{"formula": "Sc3AsTe3", "sg": "I4132", "xc": "DFT-r2SCAN", "shear modulus [GPa]": 35, "Young's modulus [GPa]": 86}
{"formula": "MgAl2GeN4", "sg": "I-42m", "xc": "G0W0 with the Wannier-Mott model (from r²SCAN)", "remark": "with the binding by the Wannier-Mott model", "calculated optical gap by G0W0 and the Bethe-Salpeter equation [eV]": 5.25, "energy of the lowest direct exciton by G0W0 and the Bethe-Salpeter equation [eV]": 5.25}
{"formula": "LiNbO3-type ZnSnO3", "sg": "R3c", "xc": "DFT-PBEsol", "bulk modulus [GPa]": 183}
{"formula": "TiSn2O6", "sg": "#113", "xc": "DFT-HSE06", "net magnetic moment [μB/atom]": 0.00}
{"formula": "α-SrCr2O4", "xc": "DFT-r2SCAN", "net magnetic moment [μB/atom]": 0.00}
{"formula": "Sr24V15SbO64", "sg": "#160", "xc": "DFT-HSE06", "calculated band gap [eV]": 5.24}
{"formula": "La4NiO8", "sg": "#65", "xc": "r²SCAN+U+rVV10", "density [g/cm³]": 6.96, "energy above competing phases [meV/atom]": 75}
{"formula": "Pd2Se3", "sg": "#59", "xc": "r²SCAN+rVV10", "volume [Å³/atom]": 23.4}